compound; space group; system; theory; remark; result
CuAu-I ordered In0.5Ga0.5As; P-4m2; tellurium-zinc pair (Te_{As}–Zn_{Ga}), (001) layers occupied alternately by In and Ga (in practice a mostly random solid solution), charge q = 0; r2SCAN meta-GGA; -; "Bader charge on a single In atom at 4.4 Å from the defect centre 0.71 e; average net Bader charge of 2 indium atoms at a distance of 5.1 Å from the defect centre 0.70 e; Bader charge on a single Ga atom at 5.2 Å from the defect centre 0.68 e"
SiO2 on strained Si0.75Ge0.25(110), lattice-matched in-plane to Si; -; Si dangling bond (backed by three Si, a centre of the Pb family) near the interface, 0.7 Å into the Si0.75Ge0.25 from interface 2, total charge 0, reaction: Si-H + H′2 → Si-H′ + HH′; r2SCAN + transition-state theory with a kT/h prefactor; "one path at one site in one model; the same calculation in HSE06 missed its lab check"; "decadic logarithm of the forward rate constant in 1/s, corrected for zero-point energy, at 125 °C -16.8; decadic logarithm of the forward rate constant in 1/s, corrected for zero-point energy, at 400 °C -4.4; zero-point-corrected log10 of the reverse reaction rate in s⁻¹ at 125 °C -16.7; zero-point-corrected log10 of the reverse reaction rate in s⁻¹ at 400 °C -4.4"
H-covered InN(0001); -; "reaction In(CH3)3(g) + H* → In(CH3)2* + CH4(g) (exchange with a surface group; the molecule's C atom bonds to the surface group's H atom, and the rest of the molecule stays on the surface) at a surface In atom, H on three top atoms in four, 1.30 nm² cell"; r2SCAN+rVV10; "a carrier lies partly on the slab's underside; other bonds change too"; "Bader charge of reacting H (TS) -0.04 e; Bader charge of reacting C (TS) -0.36 e"
TiSi2O6 glass; -; one H2O molecule, at one cell's bottleneck, in a ring of 5 Ti, 7 Si and 12 O atoms, centred 1.82 Å from the nearest atom of the undisturbed glass, closest contact H to O 2.02 Å; PBE0-D3(BJ) on r2SCAN+rVV10 geometries; "not checked against measurements; a learned potential made the glass; one of the path's saddles is unconfirmed, so the barrier may be too low; a lower path may be missing"; "permeation activation energy EP (maximum along the most favorable pathway through the glass, measured from the free gas) 0.00 eV; migration barrier from the lowest-energy site to the highest saddle point on the most favorable path through the glass 0.85 eV"
HCOO adsorbed on the (0001) surface of Ru precovered with 1.9 chd per nm²; -; 1.59 nm² cell, chd: 1,3-cyclohexadiene; rev-vdW-DF2; -; "d_min(O–Ru), adsorbate O to surface Ru 2.14 angstrom; O-C bond length of the adsorbed species 1.27 angstrom; C-H bond length of the adsorbed species 1.11 angstrom"
the reaction IrH(PF3)4* → IrH(PF3)3* + PF3* on Ir(111) precovered with 5.0 P per nm²; -; 1.61 nm² cell; RPBE//rev-vdW-DF2; the reactant is unbound in this method, so this means little; activation energy (Ea) relative to the adsorbed reactant state 1.46 eV
amorphous In-Ga-Zn oxide (In:Ga:Zn = 4:1:1); -; "In atom (bonded to 4 O; to 5 O without the defect; 2.04 Å from the defect) at an O vacancy with one H 2.5 Å away (charge -1; as H on metal; the missing O was bonded to 4 In; the metals nearest to the vacant site are In at 1.9 Å, In at 2.0 Å, In at 2.0 Å, In at 2.4 Å and In at 3.7 Å)"; LAK on r2SCAN geometries; "such values missed their lab check, which had only other elements; a learned potential made the glass; the structure isn't a minimum in HSE06; it may ionize in a larger cell; metals trap two of the electrons, and in HSE06 such forms are almost never as stable as charge +1; includes a lasting rearrangement of the glass"; nuclear quadrupole interaction constant C_Q(¹¹⁵In) 180 MHz
reaction Co(iPr-amd)2(g) + SiH3N(CH3)2(g) → CoSi(s) + CH3NCH2(g) + 4 CH3CCH(g) + 2 CH3CN(g) + 8 H2(g) + N2(g); -; iPr-amd: N,N'-diisopropylacetamidinate; r2SCAN+rVV10//rev-vdW-DF2; this method missed its lab check, putting depositions too far uphill; "ΔE_elec of reaction 14.75 eV; Gibbs free energy change at 200 °C for gaseous reactants and products each at 1 bar 2.78 eV; Gibbs free energy change at 300 °C for gaseous reactants and products each at 1 bar 0.74 eV; Gibbs free energy change at 400 °C for gaseous reactants and products each at 1 bar -1.32 eV"
ordered inverse spinel dizinc stannate; P4122; silver substitutional on zinc, site 4a, first coordination shell 6 × O, average site–O distance 2.13 Å; DD-RSH-CAM; this charge state isn't settled; "d_min(Ag–O), q = -1 2.28 angstrom; off-center displacement of Ag (charge state -1) 0.12 angstrom"
cubic ordered In0.25Al0.75As; P-43m; palladium substitutional on indium, atomically ordered alloy; HSE06 hybrid DFT; less sure for a partly filled d or f shell; "(+1/0) defect level above the top of the valence band 0.32 eV; donor ionization energy (+1/0) 1.83 eV; acceptor ionization energy (0/−1) 0.84 eV; (0/−1) defect level below the bottom of the conduction band 1.31 eV; (−1/−2) defect level above the top of the valence band 1.57 eV; (−1/−2) defect level below the bottom of the conduction band 0.59 eV"
Si0.5Ge0.5(100)-(2×1), with one Cl on each dimer atom; -; "etch step (*Ge)(*Si)GeCl2 + H(g) → (*Si)GeHCl2 + *Ge• (H• breaking the Ge-Ge back bond; once the site has reacted with 1 Cl2), at a site with one Ge that starts bonded to Cl at 2.18, Cl at 2.27, Si at 2.44 and Ge at 2.52 Å, whose 2.52 Å bond breaks, 1.22 nm² cell"; r2SCAN+rVV10; "includes the strain of a crowded layer; one random arrangement of the alloy; other bonds change too; the saddle may be that of another motion"; "zero-point correction to the activation barrier (from an intermediate) 0.00 eV; transition-state ZPVE relative to that of the separated reactants 0.04 eV"
amorphous In-Ga mixed oxide with a molar In-to-Ga ratio of 1:2; -; "O atom (bonded to 3 In and 1 Ga; 3.86 Å from the defect) at interstitial H (charge -1; as a hydroxyl; nearest metals Ga at 2.4 Å, In at 2.6 Å, Ga at 2.7 Å, Ga at 2.8 Å and Ga at 3.1 Å)"; r2SCAN meta-GGA; "not checked against measurements; a learned potential made the glass; metals trap two of the electrons, and in HSE06 such forms are almost never as stable as charge +1; includes a lasting rearrangement of the glass; without the cell's charged background, about 0.2 eV higher per unit of positive charge; with the core hole its sign may differ"; "O 1s XPS binding energy shift (initial-state approximation) referenced to the mean of all O sites in the defect-free film 0.14 eV; O 1s binding energy shift without final-state effects, relative to the same atom in the absence of the defect -0.09 eV"
hexagonal molybdenum monophosphide; P-6m2; iridium substitutional on phosphorus; optB86b-vdW on r2SCAN geometries; not checked against measurements; solution energy of Ir relative to bulk Ir and bulk P 3.87 eV
TiN(111) with a full NH adlayer extending the nitrogen sublattice; -; "F atom (bonded to Ti of the surface; one of 2 alike) of reacted ClF3 (split into ClF2 (on Ti) and F (on Ti)), at a coverage of 1.08/nm²"; r2SCAN ΔSCF on r2SCAN+rVV10 geometries; "its lab check passed, but had no case like this; an idealized termination; other products may be lower"; BE(F 1s) relative to the Fermi edge with single-line experimental calibration 684.18 eV
tetragonal Os2Al3 intermetallic; I4/mmm; -; PBEsol + non-self-consistent spin-orbit coupling on rescaled r2SCAN geometries; not checked against measurements; area-normalized bulk ballistic conductance G_bal/A along [1-10] at 300 K 0.554 ×10¹⁵ S/m²
interstitial O near the monoclinic HfO2(001)/amorphous SiO2 interface; -; host a-SiO2, depth from interface 2: 5.4 Å, bonded neighbors: 2 Si at q = 0, 2 Si at q = -2; r2SCAN meta-GGA; "one site in one model; the defect moves or rebonds away from this site; not converged with the cell's size; the same calculation in HSE06 missed its lab check"; U_eff (q = -1) -0.53 eV
bare Rh(111); -; gain peak (mostly the wag of NH2 bonded to N and Rh) in the infrared difference spectrum (after less before, reacting groups only, field normal to the surface, 20 cm-1 line width) of the step N2H4 → NHNH2* + H* (N2H4 dissociates at a bond to H), 1.0 nm² cell; r2SCAN+rVV10; "not checked against measurements; the product may have lower forms"; ΔIIR gained per cell (equal-height single line) 24 km/mol
reaction MoCp(CO)2(NO)* → Mo(cyclo[CCHCHCHCH])(CO)2(NO)* + H* on Mo(110) precovered with 9.1 NH per nm²; -; surface cell area 1.75 nm²; harmonic transition-state theory on r2SCAN+rVV10//rev-vdW-DF2; "the same calculation in rev-vdW-DF2 missed its lab check on clean surfaces' barriers; the layer has a lower arrangement that the search missed; the barrier may be too high, as the path starts above the reactants' lowest state; may be too fast, as any rise to the separated fragments isn't counted"; "lg(k_fwd/s⁻¹) at 200 °C -9.6; lg(k_fwd/s⁻¹) at 300 °C -5.6; lg(k_fwd/s⁻¹) at 400 °C -2.7; log10(sr) at 300 °C, with sr the reactive sticking coefficient without blocking by the layer 0.0"
non-crystalline In–Ga–Zn oxide with [In]:[Ga]:[Zn] = 2:3:1; -; "O atom (bonded to 2 In and 1 Zn; 2.91 Å from the defect) at an O vacancy (charge 0; the missing O was bonded to 3 In; nearest metals In at 1.4 Å, In at 2.1 Å, In at 2.2 Å, Ga at 3.1 Å and Zn at 3.3 Å)"; LAK on r2SCAN geometries; "such values missed their lab check; a learned potential made the glass"; NQCC C_Q for ¹⁷O 4.77 MHz
hydroxylated monoclinic HfO2(-111), with 2.3 terminal OH and 2.3 bridging OH per nm²; -; "band of the bend of OH bonded to two Hf (the higher in wavenumber of 2 such; one mode per cell) at the reacting site before the step O-H* + GaEt3 → O-GaEt2* + C2H6, 1.3 nm² cell"; DFT (PBEsol); "not checked against measurements; rough, from few k-points"; IR band intensity per simulation cell (sum over both field directions parallel to the surface) 120 km/mol
SiO2 on Si(001) (model 2); -; Si dangling bond (backed by three Si, a centre of the Pb family) near the interface, 1.2 Å into the Si from interface 2, total charge 0, reaction: Si-H + NH3 → Si-NH2 + H2; r2SCAN+rVV10; "one path at one site in one model; the bonds that change differ from those named; not checked against measurements"; energy barrier from the initial state to the transition state 1.99 eV
an extra In atom in amorphous TiN; -; relaxed from the largest voids, mean over sites; r2SCAN meta-GGA; a learned potential made the glass; QB(In), relaxed site -0.18 e
bare Pt(111); -; "O atom (in OH; bonded to H, and to 2 Pt of the surface; donating an H bond to O) of reacted H2O2 (split into 2 × OH (on Pt)), coverage 0.94 per nm²"; PBEsol ΔSCF on r2SCAN+rVV10 geometries; "not checked against measurements; other products may be lower"; O 1s core-level shift relative to O bonded to H and O in gas-phase H2O2 (adsorbate-free surface's work function added) -5.07 eV
gaseous FeBr2(CO)2; -; name: dibromodicarbonyliron; G0W0@ωB97X-D3(BJ)//ωB97X-D3(BJ); not checked against measurements; "vertical ionization energy from occupied level 7 (counted from the HOMO, degenerate levels as one) 10.4 eV; vertical ionization energy from occupied level 8 (counted from the HOMO, degenerate levels as one) 11.1 eV; vertical ionization energy from occupied level 9 (counted from the HOMO, degenerate levels as one) 11.1 eV; vertical ionization energy from occupied level 10 (counted from the HOMO, degenerate levels as one) 11.9 eV; vertical ionization energy from occupied level 11 (counted from the HOMO, degenerate levels as one) 12.1 eV; vertical ionization energy from occupied level 12 (counted from the HOMO, degenerate levels as one) 12.3 eV"
cubic zirconium mononitride; Fm-3m; La dissolved, element-rich limits at μi = μi(pure element) or where a vacancy formation energy reaches zero, other compounds neglected; RPBE on r2SCAN geometries; the same calculation in r2SCAN missed its lab check; "equilibrium activation energy for diffusion by the Zr vacancy mechanism, relative to its most stable site (Zr-rich limit) 5.83 eV; equilibrium activation energy Q for diffusion via Zr vacancies in the N-rich limit, measured from its lowest-energy site 3.86 eV"
reaction HF + SiF3(CH2CH2SiH3) → SiH3(CH2CH3) + SiF4 in aqueous solution; -; 1 mol dm⁻³ in pure water, undissociated forms, no explicit solvent; ωB97M-V/C-PCM//B3LYP-D4; checked against only a few measurements; ΔG_rxn at 25 °C -109.4 kJ/mol
orthorhombic Pmc2₁ MgZnO2 with Ga at 2.6×10²¹ cm⁻³ on 12.5% of Zn sites; -; chemically ordered alloy, periodic neutral impurities, r2SCAN lattice of the undoped host; r2SCAN meta-GGA; not checked against measurements; "mean lattice strain Δa/a on cell relaxation 0.321 %; fractional change in lattice parameter a upon cell relaxation 0.255 %; fractional change in lattice parameter b upon cell relaxation 0.241 %; relative c-axis expansion expected on cell optimization 0.467 %; linear lattice strain per unit dopant concentration 1.21 Å³; computed ΔEg from dopant-induced strain only -0.033 eV"
α-cristobalite SiO2(101) with 4.9 single silanols per nm²; -; gain peak (mostly the symmetric C-H stretch of CH3 bonded to N) in the infrared difference spectrum (after less before, reacting groups only, field normal to the surface, 20 cm-1 line width) of the step O-H* + Mo(NMe2)4 → O-Mo(NMe2)3* + HNMe2, 1.6 nm² cell; r2SCAN+rVV10; "not checked against measurements; the product may have lower forms"; ΔIIR gained per cell (equal-height single line) 240 km/mol
Nb2O5 glass; -; reaction Nb-O + NH3 → Nb-NH2 + H-O of one molecule with one Nb-O bond, Nb–O site (1.86 Å, chosen for a low product energy), product: attacked Nb bonded to 5 O, leaving O to 2 Nb, angle 110° relative to the bond; r2SCAN+rVV10; "a learned potential made the glass; other bonds change too; the attacked bond doesn't fully break"; "net atomic charge on the attacked Nb (Bader) 2.82 e; leaving O Bader charge -1.25 e; atoms-in-molecules (AIM) net charge of the molecule's nitrogen -1.34 e; net atomic charge of the transferred H from Bader analysis 0.64 e"
Co(EtCp)2 adsorbed on Co/Si-terminated CoSi2(110); -; -; optB88-vdW//rev-vdW-DF2; the same calculation in rev-vdW-DF2 missed its lab check; "adsorbate binding energy (negative = attractive) -1.89 eV; formation energy with Co(s), CH4(g) and H2(g) as reference states 12.60 eV"
the aqueous conversion of [Sc(SO4)(OH)(H2O)5] (pentagonal bipyramidal, singlet, ligand bound by 1 sulfuryl O) to [Sc(SO4)(OH)(H2O)4] (octahedral, singlet, ligand bound by 1 sulfuryl O); -; "balanced by liquid water; ligand, in any protonation state: sulfate"; ωB97M-V/SMD//B3LYP-D4 with 12 explicit outer waters and a learned potential's vibrations; "not checked against measurements; unsure by about 10 kJ/mol"; ΔG° at 25 °C 11.0 kJ/mol
hexagonal aluminium nitride; P63mc; V substituting for Al at a mixed (a+c) threading dislocation, 1/3⟨11-23⟩ dislocation on (1-100), line parallel to [0001], energetically preferred core among those found, defect–defect distance along the line 10.0 Å; HSE06 on r2SCAN geometries; "the same calculation in r2SCAN missed its lab check in Si; may not be converged with the cell's size"; "Eb to the dislocation (q = 0, Eb > 0 attractive) 1.02 eV; Eb to the dislocation (q = +2, Eb > 0 attractive) 1.97 eV; Eb to the dislocation (q = +1, Eb > 0 attractive) 1.23 eV; Eb to the dislocation (q = -1, Eb > 0 attractive) 2.19 eV"